tetragonal (P42/nmc) phase of HfO2 doped with Ga on 18.8% of cation sites, with 4.69% of the O sites vacant for charge compensation, zero stress, one Hf26Ga6O61 special quasirandom structure (SQS); LDA (remark: not checked against measurements; the tetragonal cell is distorted, and is tetragonal only on average); mean optical permittivity 4.91
tetragonal (P42/nmc) ZrO2 with Gd on 6.25% of the cation sites and compensating vacancies on 1.56% of the O sites, clamped to the polar phase's (111) plane at -1% biaxial strain, in its own lowest orientation, one quasi-random Zr30Gd2O63 cell; r²SCAN+rVV10 (remark: not checked against measurements); mean optical permittivity 5.05
monoclinic P21/c ZrO2 co-doped with Lu (12.5%) and Ta (12.5%) on the cation sublattice, zero stress, one Zr24Lu4Ta4O64 special quasirandom structure (SQS); PBEsol (remark: not checked against measurements); mean optical permittivity 5.31
monoclinic (P21/c) ZrO2 with Cd on 3.12% of the cation sites and compensating vacancies on 1.56% of the O sites, stress-free, one quasi-random Zr31CdO63 cell; HSE06 (remark: not checked against measurements); mean optical permittivity 4.48
Ge-substituted ZrO2 with the tetragonal P42/nmc structure and an Ge cation fraction of 25%, zero stress, one Zr24Ge8O64 special quasirandom structure (SQS); r²SCAN+rVV10 (remark: not checked against measurements; the tetragonal cell is distorted, and is tetragonal only on average); mean optical permittivity 4.81
tetragonal (P42/nmc) phase of HfO2 doped with Mn on 3.12% of cation sites, with 1.56% of the O sites vacant for charge compensation, zero stress, one Hf31MnO63 special quasirandom structure (SQS); r²SCAN+rVV10 (remark: not checked against measurements; the cell is held, and may deform if free); mean optical permittivity 4.73
tetragonal (P42/nmc) phase of HfO2 doped with Al on 12.5% of cation sites, with 3.12% of the O sites vacant for charge compensation, Hf28Al4O62 SQS supercell, one configuration, matched to the polar phase's (001) plane at -2% biaxial strain, own lowest-energy orientation; LDA (remark: not checked against measurements; the tetragonal cell is distorted, and is tetragonal only on average); mean optical permittivity 4.88
Te-alloyed polar Pca2₁ HfO2 with Te on 3.12% of cation sites, zero stress, one Hf31TeO64 special quasirandom structure (SQS); r²SCAN+rVV10 (remark: not checked against measurements); mean optical permittivity 4.81
W-doped monoclinic Hf0.5Zr0.5O2 (P21/c) with 6.25% of cation sites doped and charge-compensating cation vacancies on 3.12% of cation sites, zero stress, one Zr15Hf14W2O64 special quasirandom structure (SQS); HSE06 (remark: not checked against measurements); mean optical permittivity 4.46
tetragonal (P42/nmc) phase of Hf0.25Zr0.75O2 doped with Ca on 3.12% of cation sites, with 1.56% of the O sites vacant for charge compensation, zero stress, one Zr24Hf7CaO63 special quasirandom structure (SQS); r²SCAN+rVV10 (remark: not checked against measurements); mean optical permittivity 4.97
tetragonal (P42/nmc) ZrO2 with Y on 6.25% of the cation sites, Ga on 6.25% of the cation sites and compensating vacancies on 3.12% of the O sites, stress-free, one quasi-random Zr28Y2Ga2O62 cell; PBEsol (remark: not checked against measurements); mean optical permittivity 5.41
monoclinic P21/c Hf0.5Zr0.5O2 co-doped with La (12.5%) and W (6.25%) on the cation sublattice, zero stress, one Hf13Zr13La4W2O64 special quasirandom structure (SQS); PBEsol (remark: not checked against measurements; the monoclinic phase is strongly distorted); mean optical permittivity 5.19